| crystal | symmetry | method | magnetic moment [μ_B/atom] |
|---|---|---|---|
| Pd2PtH2 | R3m | PBEsol | 0.00 |
| rhombohedral RbVF6 | R-3 | r2SCAN+rVV10 | 0.00 |
| CsNbO2F2 | Amm2 | r2SCAN+rVV10 | 0.00 |
| orthorhombic Li5Sr2Cu3N4 | Pmmm | r2SCAN | 0.00 |
| orthorhombic Ba3RhN3 | Cmcm | PBEsol | 0.00 |
| trigonal In3NbO6 | P312 | r2SCAN | 0.00 |
| hexagonal Pd3Tl2Bi | P6/mmm | r2SCAN | 0.00 |
| orthorhombic ScSeI | Pmmn | r2SCAN+rVV10 | 0.00 |
| CoBe3 | Pm-3m | r2SCAN | 0.00 |
| rhombohedral K2Pt3O4 | R-3m | r2SCAN | 0.00 |
| cubic Sr3BiBr3 | Pm-3m | r2SCAN+rVV10 | 0.00 |
| tetragonal HfGeAs | P4/nmm | r2SCAN | 0.00 |
| monoclinic Lu4(BO3)2(CO3)3 | C2/c | r2SCAN | 0.00 |
| NaCuO | I4/mmm | r2SCAN | 0.00 |
| PbHgI4 | Cm | optB86b-vdW | 0.00 |
| rhombohedral Mg3N2 | R-3c | r2SCAN | 0.00 |
| TcH | P63/mmc | r2SCAN | 0.00 |
| orthorhombic CaAuCd2 | Cmcm | r2SCAN | 0.00 |
| rhombohedral RbLuO2 | R-3m | r2SCAN+rVV10 | 0.00 |
| orthorhombic CaC | Cmcm | r2SCAN | 0.00 |
| monoclinic Cd3AsI3 | Pm | r2SCAN+rVV10 | 0.00 |
| cubic La3S4 | I-43d | r2SCAN | 0.00 |
| YMgPt2 | Fm-3m | r2SCAN | 0.00 |
| tetragonal SCl2 | P-42_1m | r2SCAN+rVV10 | 0.00 |